{"formula": "gas-phase dissociative electron attachment e⁻ + Ti(OMe)4(NHMe2) → Ti(OMe)3(NHMe2)⁻ + OCH3", "xc": "B2GP-PLYP-D3(BJ)//ωB97X-D3(BJ)", "remark": "not checked against measurements; a ground state's spin is unsure; an electronic state is unsure", "thermochemical threshold energy at 0 K [eV]": 4.65}
{"formula": "gas-phase ion-pair formation e⁻ + CoEt(CO)4 → CoEt(CO)3⁻ (rearranged) + CO⁺ + e⁻", "xc": "B2GP-PLYP-D3(BJ)//ωB97X-D3(BJ)", "remark": "not checked against measurements; the double hybrid and the other functionals disagree; spin-contaminated", "thermochemical threshold energy at 0 K [eV]": 15.57}
{"formula": "Cr(CO)5⁻ + NH3⁺ ion-pair channel of gas-phase Cr(CO)5(NH3) under electron impact", "xc": "B2GP-PLYP-D3(BJ)//ωB97X-D3(BJ)", "remark": "not checked against measurements; spin-contaminated", "thermochemical threshold energy at 0 K [eV]": 9.67}
{"formula": "the gas-phase dissociative ionization e⁻ + ScEt2(OH) → ScEt2 + OH⁺ + 2 e⁻", "xc": "CCSD(T)//ωB97X-D3(BJ)", "remark": "not checked against measurements", "thermochemical threshold energy at 0 K [eV]": 18.79}
{"formula": "gas-phase dissociative ionization e⁻ + TiCl3(dmae) → TiCl3 + dmae⁺ (rearranged) + 2 e⁻", "case": "dmae: 2-dimethylaminoethoxo", "xc": "ωB97M-V//ωB97X-D3(BJ)", "remark": "not checked against measurements", "thermochemical threshold energy at 0 K [eV]": 8.92}
{"formula": "the gas-phase dissociative ionization e⁻ + SeCl(NHtBu) → SeCl + NHtBu⁺ (rearranged) + 2 e⁻", "xc": "CCSD(T)//ωB97X-D3(BJ)", "remark": "not checked against measurements", "thermochemical threshold energy at 0 K [eV]": 7.62}
{"formula": "gas-phase dissociative ionization e⁻ + MoO2H(iPr-amd) → Mo(O)H(iPr-amd) + O⁺ + 2 e⁻", "case": "iPr-amd: N,N'-diisopropylacetamidinato", "xc": "r²SCAN-D4//ωB97X-D3(BJ)", "remark": "not checked against measurements; a ground state's spin is unsure", "thermochemical threshold energy at 0 K [eV]": 20.27}
{"formula": "gas-phase dissociative ionization e⁻ + GaCl2(SMe) → GaCl2 + SMe⁺ (rearranged) + 2 e⁻", "xc": "PBE0-D3(BJ)//ωB97X-D3(BJ)", "remark": "not checked against measurements", "thermochemical threshold energy at 0 K [eV]": 11.20}
{"formula": "gas-phase dissociative electron attachment e⁻ + TeH(NHtBu) → Te(NHtBu)⁻ + H", "xc": "B2GP-PLYP-D3(BJ)//ωB97X-D3(BJ)", "remark": "not checked against measurements", "thermochemical threshold energy at 0 K [eV]": 0.92}
{"formula": "gas-phase dissociative electron attachment e⁻ + S(OEt)2 → S(OEt) + OEt⁻", "xc": "ωB97M-V//ωB97X-D3(BJ)", "remark": "not checked against measurements", "thermochemical threshold energy at 0 K [eV]": 1.13}
{"formula": "gas-phase dissociative ionization e⁻ + PH(NEt2)2 → P(NEt2)2 + H⁺ + 2 e⁻", "xc": "PBE0-D3(BJ)//ωB97X-D3(BJ)", "remark": "not checked against measurements", "thermochemical threshold energy at 0 K [eV]": 16.69}
{"formula": "gas-phase ion-pair formation e⁻ + TiCl3(dmp) → TiCl2(dmp)⁺ + Cl⁻ + e⁻", "case": "dmp: 3-dimethylaminopropyl", "xc": "PBE0-D3(BJ)//ωB97X-D3(BJ)", "remark": "not checked against measurements", "thermochemical threshold energy at 0 K [eV]": 6.54}